Simulation summary

| formula | functional | remark | formation energy E_f with respect to gaseous CH₄, NH₃ and H₂ [eV] |
|---|---|---|---|
| CH₃NCH/Ru(0001) adsorption system | RPBE//rev-vdW-DF2 | the same calculation in rev-vdW-DF2 missed its lab check | 2.45 |